Computed values

crystal  system  theory  result
gas-phase ligand-exchange TS for Ti(CH$_3$)Cl$_3$ + AlH(CH$_3$)$_2$ → TiHCl$_3$ + Al(CH$_3$)$_3$  step 1 of 2 on the singlet surface  ωB97X-D3(BJ)  unsigned imaginary frequency ν$_i$ 146 1/cm; Ti–Al bond length (additional bond between the reactants) 2.75 Å; bond order (Mayer) of the additional Ti···Al bonding interaction between the reactants 0.28; Cl–Al bond length (additional bond between the reactants) 2.78 Å; bond order (Mayer) of the additional Cl···Al bonding interaction between the reactants 0.20; sum of Hirshfeld atomic charges Σq over the fragment from reactant 1 -0.09 e
second activated complex formed when an aqueous HF$_2$⁻ ion cleaves the indium–nitrogen bond of the InN model compound In(OH)$_2$(H$_2$O)-NHIn(OH)$_2$(H$_2$O)  3 further explicit waters, etchant at 1 mol/L, a path on which the metal first binds the new group; at this point: In-F forms  B3LYP-D4/C-PCM  imag. freq. (abs. value) 60 1/cm; forming bond–leaving group bond angle 68 deg
transition state of the gas-phase ligand exchange Pt(CH2CHCH2)2 + SiH3N(CH3)2 → Pt(CH2CHCH2)(N(CH3)2) + SiH3CH2CHCH2  step 2 of 2 on the singlet surface  ωB97X-D3(BJ)  unsigned imaginary frequency ν$_i$ 68 1/cm; sum of Hirshfeld atomic charges Σq over the fragment from reactant 1 0.15 e
protolysis transition state (AlH(CH$_3$)$_2$ + HN(CH$_3$)$_2$ → Al(N(CH$_3$)$_2$)(CH$_3$)$_2$ + H$_2$, gas phase)  on the S = 0 spin surface  ωB97X-D3(BJ)  unsigned imaginary frequency ν$_i$ 1222 1/cm; Al–H bond length (additional bond between the reactants) 1.80 Å; bond order (Mayer) of the additional Al···H bonding interaction between the reactants 0.24; sum of Hirshfeld atomic charges Σq over the fragment from reactant 1 0.00 e